Calculated properties

| Compound | Space group | System | Method | Remark | Result |
|---|---|---|---|---|---|
| clean TiN(100) surface | - | reaction Mo(C6H6)2 → C12H11Mo* + H* (by C-H scission, on the surface's metal atoms), 1.16 nm² cell | r2SCAN+rVV10 | not checked against measurements; a structure isn't fully relaxed | energy change from isolated reactants to adsorbed products, surface annealed -2.59 eV |
| (1̄11) facet of monoclinic HfO₂ hydroxylated to 2.3 terminal and 2.3 bridging OH sites per nm² | - | band of the torsion of OH bonded to Hf (3 modes per cell), 1.3 nm² cell | r2SCAN+rVV10 | - | contribution of the assigned motion to the band 70 % |
| monoclinic zirconia | P2₁/c, #14 | Sr-H pair (Sr(Zr)–Hᵢ), charge -1, C1 symmetry, atom: the defect's H, with 1 O and 2 Zr as neighbours | r2SCAN | the structure may be metastable in r2SCAN | H···A distance (A = nearest acceptor faced by O–H, here O) 1.8 Å; O···O separation in the O–H···O contact with the nearest acceptor that the bond faces 2.55 Å; angle at H between the donor O and the nearest acceptor (O) that the O-H group faces 131 ° |
| nickel monosilicide | Pnma, #62 | - | PBEsol on rescaled r2SCAN geometries | not checked against measurements | bulk ballistic conductance per unit area along [001] at room temperature 0.511 ×10¹⁵ S/m² |
| Si–O bond cleavage by aqueous OH⁻ at SiF₂-O in the SiF₂O(SiH₂O) ring (a cluster model of strained SiO₂) | - | 3 further explicit waters, etchant at 1 mol/L, associative path | r2SCAN-D4/SMD//B3LYP-D4 | this method missed its lab check; the change with temperature is unreliable; rough, as its top isn't a saddle | per-bond log10 TST rate (rate in s⁻¹) for 1 M etchant at T = 80 °C 6.6 |
| clean (0001) surface of cobalt | - | (ethylcyclopentadienyl)(pyrrolyl)ruthenium adsorbed, 0.84 nm² cell | transition-state theory on optB88-vdW//r2SCAN+rVV10 | not checked against measurements; crowded by its periodic images; the adsorbed molecule has a nearly broken bond | Arrhenius activation energy Ea,des for desorption of the intact molecule, T = 250 °C 2.75 eV; base-10 logarithm of the rate constant for desorption of the intact molecule in s⁻¹ at 150 °C -15.0; base-10 logarithm of the rate constant for desorption of the intact molecule in s⁻¹ at 250 °C -8.8; base-10 logarithm of the rate constant for desorption of the intact molecule in s⁻¹ at 350 °C -4.5; base-10 logarithm of the rate constant for desorption of the intact molecule in s⁻¹ at 450 °C -1.5 |
| hydrogen interstitial in a-InGaZnO₄ | - | mean over 3 sites with 1 Ga around the site | HSE06 | a learned potential made the glass; probably too shallow; leaves out levels buried in the valence band | filled Kohn-Sham level of H relative to the conduction band minimum, charge -1 -2.11 eV |
| gas-phase TeCl(NCO) fragmentation yielding TeCl and NCO | - | - | PBE0-D3(BJ)//ωB97X-D3(BJ) | not checked against measurements | bond dissociation energy at 0 K 2.49 eV |